DFT results

compound, space group, case, theory, remark, result, expt.
tungsten ruthenium nickel silicide W2RuNi2Si4, P3m1, "(11-20) slab, 7.8 Å film", r2SCAN+rVV10, -, density of states within about 0.2 eV of the Fermi level 0.427 states/eV per atom, -
cadmium zinc selenide CdZn2Se3, -, "neutral Zn antisite on the Cd site (Zn_Cd) in a sheet, 36-atom cell", LDA, -, ionization potential 6.0 eV, -
intermetallic Mg5Pt2, P-1, "neutral Mg vacancy (V_Mg) (next to 5 Mg and 3 Pt), 28-atom cell", PBEsol, -, density of states within about 0.4 eV of the Fermi level 0.362 states/eV per atom, -
intermetallic Sr3RhIn3Sn2, P-62m, "(10-10) slab, 6.7 Å film", r2SCAN, -, surface energy 0.8 J/m2, -
intermetallic Fe4CoPd2Cu, P4/mmm, -, PBEsol, -, lattice constant a 5.142 Å; lattice constant c 3.681 Å; density 9.534 g/cm³; mean distance to the nearest neighbour 2.526 Å; mean distance from Cu to its 12 nearest neighbours 2.610 Å, -
thallium tantalum selenide TlTaSe3, Pnma, "(001) slab, 14.7 Å film", HSE06, -, electron affinity 4.6 eV, -
magnesium cobalt copper oxide MgCoCuO3, Pmn2_1, -, BEEF-vdW, doubtful: it includes the strain energy of another functional's geometry, energy of mixing from MgCu2O3 and MgCo2O3 in the Pmmn structure 12.35 meV/atom, -
Na2TlPO4, I-42m, -, MS0, -, electron effective mass 0.67 m_e, -
CaMgP2Se6, R3, "two-dimensional structure, 1 layer", r2SCAN+rVV10, -, ionization potential 6.5 eV, -
α-cobalt metal, P6_3/mmc, "substitutional Be atom (Be_Co), 1 in 36", TM, doubtful, net spin moment of the cell 56.59 μB, -
Hf6Co4Si3Ge3, Amm2, -, rVV10, doubtful: it includes the strain energy of another functional's geometry, energy of mixing from Hf3Co2Si3 and Hf3Co2Ge3 in the Cmcm structure 8.939 meV/atom, -
manganese mercury selenide MnHgSe2, P6_3/mmc, -, r2SCAN, -, density of states within about 0.4 eV of the Fermi level 0.215 states/eV per atom; spin polarisation near the Fermi level 64.07 %; largest spin moment on one atom 3.386 μB, -
Pt (platinum), Fm-3m, "(110) slab, 9.7 Å film", HSE06, -, work function 5.2 eV, "work function = 5.84 eV (single crystal, (110) face, field emission)"
intermetallic Fe4Co3PtNi2, Amm2, "(010) slab, 3.6 Å film", HISS, -, work function 4.3 eV, -
TaVN, P3m1, "Nb substituting for Ta, 1 in 9", MVS, -, density of states within about 0.4 eV of the Fermi level 0.512 states/eV per atom, -
Mg3Y3Au2Al, P-62m, "neutral Al-on-Au antisite, 27-atom cell, from the pure elements", SevenNet-0 (machine-learned potential), -, formation energy 1.0 eV, -
SrSnGeO5, C2/c, "Pb dopant on a Sn site (Pb_Sn), 1 in 4", r2SCAN+rVV10+SOC, -, substitution energy 3.1 eV, -
intermetallic Pd5Au7, C2/m, "(100) slab, 19.3 Å film", rev-vdW-DF2, -, density of states within about 0.2 eV of the Fermi level 0.596 states/eV per atom, -
HfTaGe, P4/nmm, "(001) surface, 7.4 Å film", r2SCAN+SOC, -, work function 3.0 eV, -
intermetallic MgLaPdAg, R3m, -, PET-OMAD-S (machine-learned potential), -, elastic constant C44 20.38 GPa; Poisson's ratio (Hill average) 0.341; longitudinal speed of sound in a polycrystal 3.510 km/s; transverse speed of sound in a polycrystal 1.725 km/s; elastic Debye temperature 204.4 K, -
Li6UO6 (hexalithium uranate), R-3m, "(10-11) slab, 10.3 Å film", HSE06, -, ionization potential 5.7 eV, -
cubic perovskite rubidium trifluoromanganate, -, -, PBEsol+U, not the ground state, magnetic moment 1.0 μB/atom, -
platinum germanide Pt5Ge, C2/m, "(110) slab, 13.4 Å film", HSEsol, -, density of states within about 0.2 eV of the Fermi level 0.528 states/eV per atom, -
Sn2HfSiO6, R3, -, optB88-vdW, -, hole mass (harmonic mean over directions) 0.478 m_e, -
rock-salt tantalum(IV) carbide, Fm-3m, "Ga dopant on a Ta site (Ga_Ta), 1 in 27", r2SCAN, -, density of states within about 0.4 eV of the Fermi level 0.276 states/eV per atom, -
TiNbAu, P4/nmm, -, PET-MAD-S 1.6 (machine-learned potential), -, formation energy -0.3 eV/atom, -
tin antimonide SnSb3, R-3m, "Si dopant on a Sb site (Si_Sb), 1 in 24", BEEF-vdW, doubtful: it includes the strain energy of another functional's geometry, substitution energy 1.0 eV, -
rhodium gallium germanide Rh2Ga2Ge, P-3m1, "neutral Rh antisite on the Ge site (Rh_Ge), 30-atom cell, from the pure elements", HSE06, doubtful: it includes the strain energy of another functional's geometry, formation energy 1.4 eV, -
intermetallic Cu3Al5, C2/m, -, MS-PBEl, -, computed band gap 0.0 eV, -
tantalum tin selenide Ta2SnSe4, Cm, "neutral Ta antisite on the Se site (Ta_Se) (3-fold site), 35-atom cell, from the pure elements", HSE06, doubtful: it includes the strain energy of another functional's geometry, formation energy 3.5 eV, -
HfPd9Sn2, P4/mmm, "Zn substituting for Sn, 1 in 4", r2SCAN, -, density of states within about 0.4 eV of the Fermi level 0.417 states/eV per atom, -
LiVF4, Cmmm, "(100) surface, 9.6 Å film", PBEsol+SOC, -, magnetic moment 0.3 μB/atom, -